Calculated properties

A15 V3Co, (110) facet, V termination above Co and, on the other side, V termination above V and Co by DFT-r2SCAN => average surface energy of the two slab faces 3.40 J/m², average isotropic surface stress (positive = tensile) 2.0 N/m
HfTiAs2 (P6_3mc), (10-11) facet, As termination above Hf and As and, on the other side, Hf termination above As by DFT-r2SCAN => average surface energy of the two slab faces 1.39 J/m², average isotropic surface stress (positive = tensile) 0.9 N/m
Ba4SrAu3 (Cc), (100) facet, half a layer of Ba termination above Au and, on the other side, half a layer of Ba termination above Sr by DFT-r2SCAN => average surface energy of the two slab faces 0.43 J/m², average isotropic surface stress (positive = tensile) 0.1 N/m
Zn3SeS2 (Cc), (13-3) facet, Zn3SeS2 termination above Zn3SeS2 by DFT-r2SCAN => average surface energy of the two slab faces 0.50 J/m², average isotropic surface stress (positive = tensile) 0.3 N/m
Ca2Au (Pnma), (100) facet, Ca termination above 2 Au and, on the other side, Ca termination above Ca by DFT-r2SCAN => average surface energy of the two slab faces 0.60 J/m², average isotropic surface stress (positive = tensile) 0.9 N/m
Hf7ZrO16 (P1), (001) facet, 2 O termination above 2 O, 2 Hf, 2 Hf, 2 O, 2 O, 2 O, 2 O and HfZr and, on the other side, 2 O termination above 2 O, 2 Hf and HfZr by DFT-r2SCAN => average surface energy of the two slab faces 1.69 J/m², occupied surface-state level above the bulk VBM 0.45 eV, energy of the lowest unoccupied surface state below the CBM 0.30 eV, average isotropic surface stress (positive = tensile) 2.0 N/m
Cu2HgSnSe2S2 (C2), (001) facet, half a layer of Hg termination above Se by DFT-r2SCAN => average surface energy of the two slab faces 0.38 J/m², average isotropic surface stress (positive = tensile) 0.1 N/m
V6MoMn (P4/mmm), (101) facet, 2 V termination above 2 V and MoMn and, on the other side, 2 V termination above MoMn by DFT-r2SCAN => average surface energy of the two slab faces 2.68 J/m², average isotropic surface stress (positive = tensile) 1.1 N/m
HoFe4Al8 (I4/mmm), (101) surface, ending in Al over Fe2Al2 and, on the other side, ending in Al over HoFe2Al2 by DFT-r2SCAN => average surface energy of the two slab faces 1.85 J/m², average isotropic surface stress (positive = tensile) 0.5 N/m
La2YRhAl3Si2 (Amm2), (011) surface, ending in half a plane of Al over LaRhAl and, on the other side, ending in half a plane of Al over Si and La by DFT-r2SCAN => average surface energy of the two slab faces 1.19 J/m², average isotropic surface stress (positive = tensile) 1.7 N/m
Y5PdAl4 (P4/mmm), (001) facet, Y termination above Pd and, on the other side, Al termination above Y, Al, Y, Al, Y and Al by DFT-r2SCAN => average surface energy of the two slab faces 1.45 J/m², average isotropic surface stress (positive = tensile) 0.7 N/m
HgCdS2 (Pmn2_1), (010) facet, HgS termination above HgS and, on the other side, CdS termination above CdS by r2SCAN+rVV10 => average surface energy of the two slab faces 0.43 J/m², occupied surface-state level above the bulk VBM 0.12 eV, average isotropic surface stress (positive = tensile) 0.1 N/m
CuAu-ordered Ga2AsP (P-4m2), (100) surface, ending in GaAs over GaP and, on the other side, ending in GaP over GaAs by DFT-r2SCAN => average surface energy of the two slab faces 0.80 J/m², energy of the lowest unoccupied surface state below the CBM 0.39 eV, average isotropic surface stress (positive = tensile) 0.6 N/m
C14 Laves phase BaMg2, (0001) facet, Mg termination above Ba and, on the other side, Ba termination above 3 Mg by DFT-r2SCAN => average surface energy of the two slab faces 0.60 J/m², average isotropic surface stress (positive = tensile) 0.6 N/m
stannite-type Cu2ZnSnSe4, (101) facet, half a layer of Zn termination above Se by DFT-r2SCAN => average surface energy of the two slab faces 0.51 J/m², average isotropic surface stress (positive = tensile) -0.2 N/m
YCu4Au (F-43m), (110) facet, 2 Cu termination above YCu2Au and, on the other side, YCu2Au termination above 2 Cu by DFT-r2SCAN => average surface energy of the two slab faces 1.63 J/m², average isotropic surface stress (positive = tensile) 1.3 N/m